the aqueous complexation reaction [Ni(H₂O)₆]2+ + C₆H₅N₃ = [Ni(C₆H₅N₃)(H₂O)₅]2+ + H₂O (ligand, in any protonation state: benzotriazole) was studied in ωB97M-V/SMD//B3LYP-D4 with 12 explicit outer waters (remark: this method missed its lab check; the method's mean absolute error on like measurements is 1.8 log units), where its log10 of the binding constant at 25 °C equals 2.6 and its standard Gibbs energy of reaction at 25 °C equals -14.8 kJ/mol.